First-principles data

A zinc-for-copper substitution in Hf$_4$CuGaC$_2$ (P$\bar{6}$m2) (1/4 substitution) was studied in DFT-r2SCAN, where its electronic density of states near the Fermi level (within about 0.4 eV) equals 0.452 states/eV per atom.

LaNiN (P4$_2$/mmc) was studied in DFT-PBEsol, where its electronic density of states near the Fermi level (within about 0.4 eV) equals 0.575 states/eV per atom.

A lithium-for-platinum substitution (next to 11 Pt and 1 Ti) in TiPt$_8$ (I4/mmm) (4.17% Li doping) was studied in DFT-PBEsol, where its electronic density of states near the Fermi level (within about 0.4 eV) equals 0.743 states/eV per atom.

A nickel-for-cobalt substitution in LaCoC$_2$ (Amm2) (1/8 substitution) was studied in DFT-PBEsol, where its electronic density of states near the Fermi level (within about 0.4 eV) equals 0.414 states/eV per atom.

Ga$_5$Al$_7$ (C2/m) was studied in DFT-PBEsol, where its electronic density of states near the Fermi level (within about 0.4 eV) equals 0.427 states/eV per atom.

alpha-ThSi2-type calcium disilicide was studied in MS-PBEl, where its electronic density of states near the Fermi level (within about 0.4 eV) equals 0.267 states/eV per atom.

A germanium-for-carbon substitution (next to 3 Si and 1 Ta) in TaTi$_2$SiC$_4$ (P3m1) (1/16 substitution) was studied in r²SCAN+rVV10, where its electronic density of states near the Fermi level (within about 0.4 eV) equals 0.225 states/eV per atom.

Within HISS, a neutral palladium vacancy in PdZn$_5$ (P$\bar{6}$2m) (supercell size: 36 atoms) is found to have an electronic density of states near the Fermi level (within about 0.4 eV) of 0.213 states/eV per atom.

Within DFT-HSE06, a neutral iron vacancy in Fe$_4$Pt$_5$Ni$_4$ (P$\bar{1}$) (supercell size: 26 atoms) is found to have an electronic density of states near the Fermi level (within about 0.4 eV) of 0.274 states/eV per atom, a spin polarization around the Fermi energy of -14.31 %, a net magnetic moment of the simulation cell (spin only) of 35.45 Bohr magnetons and a maximum spin magnetic moment on a single atom of 3.639 Bohr magnetons.

Within DFT-r2SCAN, a neutral Ge-on-Ga antisite in Ca3RhGa3Ge2 (P-62m) (27-atom cell) is found to have an electronic density of states near the Fermi level (within about 0.4 eV) of 0.399 states/eV per atom.

Within DFT-PBEsol, a neutral tantalum-on-molybdenum antisite defect in Zr$_2$TaMoC$_4$ (P1) (supercell size: 32 atoms) is found to have an electronic density of states near the Fermi level (within about 0.4 eV) of 0.335 states/eV per atom.

Within DFT-r2SCAN, Ca2CdHgGe2 (P-4m2) is found to have an electronic density of states near the Fermi level (within about 0.4 eV) of 0.232 states/eV per atom and an enthalpy of mixing ΔH$_{mix}$ from the P4/nmm end members CaHgGe and CaCdGe of -4.453 meV atom⁻¹.

Within HISS+SOC, a neutral silicon-on-molybdenum antisite defect in W$_2$MoSiC$_4$ (P3m1) (supercell size: 32 atoms) is found to have an electronic density of states near the Fermi level (within about 0.4 eV) of 0.346 states/eV per atom.

Within DFT-PBEsol, a niobium-for-titanium substitution (site 4 of 4) in Ti$_8$CN$_4$ (P$\bar{4}$m2) (1/16 substitution) is found to have an electronic density of states near the Fermi level (within about 0.4 eV) of 0.539 states/eV per atom.

Neutral interstitial zinc in Hf$_3$Pt$_2$PdZnIn$_2$ (Cm) (supercell size: 27 atoms) was studied in DFT-r2SCAN, where its electronic density of states near the Fermi level (within about 0.4 eV) equals 0.342 states/eV per atom.

CaTiNbIr$_2$ (I$\bar{4}$m2) was studied in DFT-PBEsol, where its electronic density of states near the Fermi level (within about 0.4 eV) equals 0.641 states/eV per atom.

Within DFT-HSE06, LaBiRu2O6 (R3) (remark: doubtful: the cells may be in different spin or electronic states, so their differences needn't come from the stated change) is found to have an electronic density of states near the Fermi level (within about 0.4 eV) of 0.415 states/eV per atom.

Hf$_2$AgZn$_2$ (P4/mbm) was studied in DFT (LDA), where its electronic density of states near the Fermi level (within about 0.4 eV) equals 0.651 states/eV per atom.

Within r²SCAN+rVV10, RhPtAg (P2/m) is found to have an electronic density of states near the Fermi level (within about 0.4 eV) of 1.168 states/eV per atom.

HfZr$_2$MoC$_4$ (P$\bar{1}$) was studied in DFT-HSE06, where its electronic density of states near the Fermi level (within about 0.4 eV) equals 0.264 states/eV per atom.

Within DFT-HSE06, Sn3Ge7 (Imm2) is found to have an electronic density of states near the Fermi level (within about 0.4 eV) of 0.040 states/eV per atom.

ordered Hf$_{0.6}$Ti$_{0.4}$N (I4/mmm) was studied in GAM, where its electronic density of states near the Fermi level (within about 0.4 eV) equals 0.411 states/eV per atom.

Within r²SCAN+SOC, a neutral zirconium vacancy (8-fold site) in Zr$_{10}$In$_3$Bi$_3$ (P$\bar{6}$2m) (supercell size: 32 atoms) is found to have an electronic density of states near the Fermi level (within about 0.4 eV) of 0.684 states/eV per atom.

Within r²SCAN+rVV10, TaPd$_6$Te (P4/mmm) is found to have an electronic density of states near the Fermi level (within about 0.4 eV) of 0.477 states/eV per atom.